Calculated properties

HSE06 run on hexagonal GaN, Al replacing Ga neighboring Be replacing Ga, charge 0, spin 1/2, about Cs symmetry, nucleus: Ga with 4 N at 1.94 to 1.95 Å, 4.39 Å from the atom with the most spin, mean of 2 alike (remark: the isotropic part lacks core polarization) finished: isotropic hyperfine parameter a(⁶⁹Ga) = -6.63 MHz, ⁶⁹Ga anisotropic hyperfine parameter b (A∥ = a + 2b) = 0.74 MHz
HSE06 run on cubic GaP, P-site vacancy neighboring interstitial H, charge -1, spin 1/2, about Cs symmetry, nucleus: Ga with 4 P at 2.35 to 2.37 Å, 3.97 Å from the atom with the most spin (remark: the isotropic part lacks core polarization) finished: isotropic hyperfine parameter a(⁶⁹Ga) = 139 MHz, ⁶⁹Ga anisotropic hyperfine parameter b (A∥ = a + 2b) = 7.02 MHz
r2SCAN on HSE06 geometries run on monoclinic Ga2O3, C replacing O neighboring Ti replacing Ga, charge 0, spin 1/2, on the Ga site with 6 O at a mean 2.00 Å and the O site with 3 Ga at a mean 1.87 Å, about Cs symmetry, nucleus: Ga with 3 O at 1.86 to 1.89 Å and 1 C at 1.89 Å, 1.89 Å from the atom with the most spin, mean of 2 alike (remark: this charge is never the stable one; the isotropic part lacks core polarization; in a test radical the isotropic part was over 25% off the all-electron value) finished: isotropic hyperfine parameter a(⁶⁹Ga) = -130 MHz, ⁶⁹Ga anisotropic hyperfine parameter b (A∥ = a + 2b) = 4.34 MHz
DD-PBE0 on HSE06 geometries run on zinc-blende GaAs (space group F-43m), C on As's site next to Ga on As's site, charge 0, spin 1/2, about Cs symmetry, nucleus: Ga with 3 Ga at 2.38 to 2.52 Å, part of the defect and with the most spin (remark: probably depends on the cell's size; the isotropic part lacks core polarization) finished: isotropic hyperfine parameter a(⁶⁹Ga) = -77.0 MHz, ⁶⁹Ga anisotropic hyperfine parameter b (A∥ = a + 2b) = 72.7 MHz